Computed values

C₁₃H₁₀BrN₃O₂ in P1̄, triclinic
functional: r2SCAN + spin-orbit coupling
spin-orbit-induced spin splitting in the valence band: 0.00 meV
spin-splitting parameter α of the valence band: 0.00 eV Å
spin splitting ΔCB: 0.00 meV
linear spin-splitting coefficient of the conduction band: 0.00 eV Å

Pb₄HgBr₈ in C2/m, monoclinic
functional: r2SCAN+rVV10
hole effective mass along the b axis: 1.6 m_e
effective hole mass along the ab-plane normal: 17 m_e

PtSnO₄ in C2/m, monoclinic
functional: r2SCAN+rVV10
average Bader volume of Pt: 12.9 Å^3
average Bader volume of Sn: 10.6 Å^3
average Bader volume of O: 12.1 Å^3

Tb₂NiAs₂ in P6₃/mmc, hexagonal
functional: DFT-r2SCAN
partial DOS of Tb 5d states at EF per eV and Tb atom: 0.33
partial DOS of Ni 3d states at EF per eV and Ni atom: 0.26
partial DOS of As 4s states at EF per eV and As atom: 0.001
partial DOS of As 4p states at EF per eV and As atom: 0.075

Mg₂Cu₃Zn in R3̄m, rhombohedral
functional: DFT-r2SCAN
C11: 161 GPa
C12: 65.8 GPa
C13: 64.3 GPa
C33: 171 GPa
C44: 40.0 GPa
C14: 9.7 GPa

BiSn₃Se₆ in P2₁/m, monoclinic
functional: r2SCAN+rVV10
Drude plasma frequency: 1.63 eV
√⟨v_F²⟩: 3.51 ×10⁵ m/s
product of resistivity and mean free path: 67.4 ×10⁻¹⁶ Ω m²
plasma frequency along the direction where it is lowest: 0.82 eV
highest plasma frequency ωp in any direction: 2.39 eV
ρλ product along the best axis: 31.8 ×10⁻¹⁶ Ω m²

C₁₄H₉ClN₂O₂ in P2₁, monoclinic
functional: r2SCAN+rVV10
B0: 12 GPa

KLiNbBr₆ in C2/c, monoclinic
functional: DFT-HSE06
calculated direct gap Eg^dir: 1.48 eV